Simulation summary

MgIn5 (P-62m) was studied in DFT-PBE, where its density of states within about 0.4 eV of the Fermi level equals 0.480 states/eV per atom.
Within DFT-PBE, P substituting for Se in WTiSe2Te2 (P-6m2) (25% P) is found to have a density of states within about 0.4 eV of the Fermi level of 0.662 states/eV per atom.
Neutral antisite Nb on the Ti sublattice in TiNb2TaC4 (P2/m) (32-atom simulation cell) was studied in DFT-r2SCAN, where its density of states within about 0.4 eV of the Fermi level equals 0.327 states/eV per atom.
Li2GaPTe (P4/mmm) was studied in DFT-PBEsol (remark: doubtful), where its density of states within about 0.4 eV of the Fermi level equals 0.200 states/eV per atom.
The neutral Se vacancy in ZrSeTe (P3m1) (27-atom simulation cell) was studied in PBE+D3(BJ), where its density of states within about 0.4 eV of the Fermi level equals 0.381 states/eV per atom.
Neutral antisite Co on the Si sublattice (6-fold site) in CoPt3Ge2Si2 (Pm) (32-atom simulation cell) was studied in DFT-PBEsol, where its density of states within about 0.4 eV of the Fermi level equals 0.393 states/eV per atom, its spin polarisation near the Fermi level equals -24.22 %, its net spin moment of the cell equals 2.782 μB and its largest spin moment on one atom equals 1.930 μB.
Within DFT-PBEsol, Nb on the Sb site in costibite CoSbS (1 out of 8) is found to have a density of states within about 0.4 eV of the Fermi level of 0.228 states/eV per atom.
Within DFT (LDA), Ga4P3N (P-43m) is found to have a density of states within about 0.4 eV of the Fermi level of 0.041 states/eV per atom and an energy of mixing from GaP and GaN in the F-43m structure of 160.0 meV/atom.
Within DFT-r2SCAN, a neutral Ge vacancy in GePb2 (I-4m2) (30-atom cell) is found to have a density of states within about 0.4 eV of the Fermi level of 0.336 states/eV per atom.
The neutral Al vacancy (next to 11 Al, 2 Cu and 2 Pt) in RuPtCu2Al8 (C222) (36-atom simulation cell) was studied in rSCAN, where its density of states within about 0.4 eV of the Fermi level equals 0.389 states/eV per atom.
Within DFT (LDA), the neutral Ir vacancy in RuIr2Si6 (P-3m1) (36-atom simulation cell) is found to have a density of states within about 0.4 eV of the Fermi level of 0.357 states/eV per atom.
A neutral H interstitial in Pt (Fm-3m) (27-atom cell) was studied in DFT-PBE, where its density of states within about 0.4 eV of the Fermi level equals 1.422 states/eV per atom.
RhAl5 (Amm2) was studied in DFT-PBE, where its density of states within about 0.4 eV of the Fermi level equals 0.380 states/eV per atom.
pyrite-type OsSe2 was studied in PW91 (remark: doubtful), where its density of states within about 0.4 eV of the Fermi level equals 0.082 states/eV per atom.
Neutral H at an interstitial site in Zn2La (Fd-3m) (24-atom simulation cell) was studied in DFT-PBE, where its density of states within about 0.4 eV of the Fermi level equals 0.610 states/eV per atom.
Within r2SCAN+SOC, Zn substituting for Au (site 2 of 3) in Au5CuSn6 (P-3m1) (6.67% Zn) is found to have a density of states within about 0.4 eV of the Fermi level of 0.322 states/eV per atom.